Computed values

Hf-Ni-Ga-Bi compound Hf2Ni2GaBi (I-42d) by r2SCAN+rVV10 -> E_f -0.5 eV/atom
Rh4Cu5 (I4/mmm) by r2SCAN meta-GGA -> E_f 0.1 eV/atom